Simulation summary

- RhIrW(010) slab (P2$_{1}$/m, monoclinic), 4.3 Å film: r2SCAN+SOC E$_{vac}$ − E$_{F}$ 5.02 eV
- AuHf$_{6}$As$_{2}$(10-10) slab (P-62m, hexagonal), 19.3 Å film: SOGGA E$_{vac}$ − E$_{F}$ 3.93 eV
- RhIr$_{3}$(0001) slab (P6$_{3}$/mmc, hexagonal), 11.0 Å film: r2SCAN meta-GGA E$_{vac}$ − E$_{F}$ 5.57 eV
- PdLa$_{3}$, (100) surface slab, about 7 Å thick: HSE06 hybrid DFT E$_{vac}$ − E$_{F}$ 2.87 eV
- ZnNi$_{4}$(10-11) slab (R-3m, rhombohedral), 6.5 Å film: r2SCAN meta-GGA E$_{vac}$ − E$_{F}$ 4.47 eV
- Sn$_{3}$Mg$_{6}$Sr$_{2}$(10-10) slab (P-62m, hexagonal), 22.4 Å film: HSE06 hybrid DFT E$_{vac}$ − E$_{F}$ 3.37 eV
- Ce$_{2}$Si$_{7}$(110) slab (Cmmm, orthorhombic), 5.7 Å film: HSE06 hybrid DFT E$_{vac}$ − E$_{F}$ 3.86 eV
- ZnAg$_{2}$F$_{5}$(001) slab (Cmcm, orthorhombic), 10.6 Å film: r2SCAN meta-GGA E$_{vac}$ − E$_{F}$ 7.14 eV
- InScSr, (100) surface slab, about 7 Å thick (on the ordered crystal's own axes), with Sn for the outermost In: r2SCAN meta-GGA E$_{vac}$ − E$_{F}$ 3.16 eV
- Pd$_{4}$P(110) slab (I4$_{1}$/a, tetragonal), 5.4 Å film: HSE06 hybrid DFT E$_{vac}$ − E$_{F}$ 4.59 eV
- V4Mo3 (R-3m), (0001) surface, 6.2 Å film: r2SCAN+SOC E$_{vac}$ − E$_{F}$ 3.84 eV
- In$_{4}$RhIr$_{3}$(100) slab (I4/mmm, tetragonal), 11.4 Å film: r2SCAN meta-GGA E$_{vac}$ − E$_{F}$ 4.78 eV